Calculated properties

Task: estimate the HSE12s result for a (101) slab of tetragonal Mo₃Ta₂ (space group P4/mmm) (t_film = 12.5 Å) (remark: doubtful: it includes the strain energy of another functional's geometry).
Answer: specific surface energy 3.6 J m-2

Q: What does PBEsol+D3(BJ) give for a (0001) slab of rhombohedral bismuth sulfide (space group R-3c) (t_film = 9.3 Å) (remark: doubtful: it includes the strain energy of another functional's geometry)?
A: The specific surface energy is 0.6 J m-2.

Q: What does PBEsol give for a (11-20) slab of trigonal MoV₂CrN₄ (space group P3m1) (t_film = 6.8 Å)?
A: The specific surface energy is 3.0 J m-2.

Q: What does PET-MAD-S 1.6 (machine-learned potential) give for a (100) slab of tetragonal IrTi₂Ge₂ (space group P4/mnc) (t_film = 12.8 Å)?
A: The specific surface energy is 1.7 J m-2.

Q: What does r²SCAN give for a (100) slab of orthorhombic Ga₄InAs₄Sb (space group Imm2) (t_film = 6.2 Å)?
A: The specific surface energy is 0.7 J m-2.

Task: estimate the rev-vdW-DF2+U+SOC result for a (101) slab of tetragonal Fe₂GdB₂ (space group I4/mmm) (t_film = 6.7 Å) (remark: doubtful: it includes the strain energy of another functional's geometry).
Answer: specific surface energy 2.5 J m-2

Q: What does LDA give for a (101) slab of tetragonal Rb₂PoCl₆ (space group I4/m) (t_film = 11.9 Å) (remark: doubtful: it includes the strain energy of another functional's geometry)?
A: The specific surface energy is 0.1 J m-2.

Task: estimate the LDA result for the (11-20) surface of Mg4IrPtSi2 (space group P-6m2) (4.2 Å film) (remark: doubtful: it includes the strain energy of another functional's geometry).
Answer: specific surface energy 1.5 J m-2

Task: estimate the PBEsol result for a (11-20) slab of trigonal PdCo₂La₆ (space group P-31m) (t_film = 3.5 Å).
Answer: specific surface energy 0.9 J m-2

Q: What does HSEsol give for a (010) slab of orthorhombic Ni₂Ti₄P₃ (space group Amm2) (t_film = 21.4 Å) (remark: doubtful: it includes the strain energy of another functional's geometry)?
A: The specific surface energy is 2.5 J m-2.

Q: What does PET-OMat-S (machine-learned potential) give for the (110) surface of Pd8Zn2Sb (space group C2/m) (11.6 Å film)?
A: The specific surface energy is 1.3 J m-2.

Task: estimate the PBEsol result for the (10-11) surface of NiCu2Sn4 (space group R-3m) (10.8 Å film).
Answer: specific surface energy 0.8 J m-2

Q: What does r2SCAN+SOC give for a (100) slab of tetragonal Zn₂AgPt₂ (space group P4/mbm) (t_film = 7.3 Å)?
A: The specific surface energy is 1.7 J m-2.

Task: estimate the r2SCAN+D3(BJ)-ATM+SOC result for a (010) slab of monoclinic AgGe₂As₃ (space group Cc) (t_film = 18.3 Å) (remark: doubtful: it includes the strain energy of another functional's geometry).
Answer: specific surface energy 0.7 J m-2

As measured, Fe2O3 (haematite, R-3c) has a mean surface energy of 1.357 J/m² (surface free energy in vacuo).
Q: What does MACE-MPA-0 (machine-learned potential) give for a (100) slab of Rh2O3(II)-type ferric oxide (t_film = 3.4 Å)?
A: The specific surface energy is 0.8 J m-2.

Q: What does r²SCAN give for a (11-20) slab of rhombohedral WTa₃C₃ (space group R3m) (t_film = 4.6 Å)?
A: The specific surface energy is 3.3 J m-2.

Q: What does PBEsol give for a (010) slab of orthorhombic Co₂RhHf₃ (space group Cmmm) (t_film = 13.4 Å)?
A: The specific surface energy is 1.9 J m-2.

Task: estimate the HSE06 result for a (101) slab of tetragonal SnGa₂In (space group P4/nmm) (t_film = 4.1 Å) (remark: doubtful: it includes the strain energy of another functional's geometry).
Answer: specific surface energy 0.3 J m-2

Q: What does PBEsol give for a (110) slab of cubic InPdPtY (space group F-43m) (t_film = 7.1 Å)?
A: The specific surface energy is 1.2 J m-2.

Task: estimate the WC result for a (100) slab of monoclinic bismuth selenide (space group P2₁/m) (t_film = 21.7 Å) (remark: doubtful: it includes the strain energy of another functional's geometry).
Answer: specific surface energy 0.1 J m-2

Task: estimate the MS-B86bl result for a (11-20) slab of rhombohedral NiTaSi (space group R-3m) (t_film = 5.8 Å) (remark: doubtful: it includes the strain energy of another functional's geometry).
Answer: specific surface energy 2.2 J m-2

Task: estimate the PET-MAD-S 1.6 (machine-learned potential) result for a (10-11) slab of rhombohedral Cd₂BaLi₂Ge₂ (space group R-3m) (t_film = 11.7 Å).
Answer: specific surface energy 0.7 J m-2

Q: What does HISS+SOC give for a (10-10) slab of hexagonal RhAuO₂ (space group P6₃/mmc) (t_film = 8.0 Å) (remark: doubtful: it includes the strain energy of another functional's geometry)?
A: The specific surface energy is 1.3 J m-2.

Task: estimate the HSEsol result for a (101) slab of tetragonal MnSrSb₂ (space group P4/nmm) (t_film = 8.1 Å) (remark: not the ground state; doubtful: it includes the strain energy of another functional's geometry).
Answer: specific surface energy 0.9 J m-2